DFT results

Task: estimate the r2SCAN+U result for tetragonal Ca₂CrF₆ (P4₂/mnm).
Answer: site moments (Cr) 3.17 μB

Q: What does r2SCAN+U give for Na2UO3 (C2/m)?
A: The site moments (U) is 1.68 μB.

Task: estimate the r2SCAN meta-GGA result for Co2Ge (P4/nmm).
Answer: site moments (Ge) -0.06 μB

Q: What does r2SCAN+rVV10 give for triclinic CuH₂C₁₀O₄F₁₂ (P-1)?
A: The site moments (Cu) is 0.66 μB.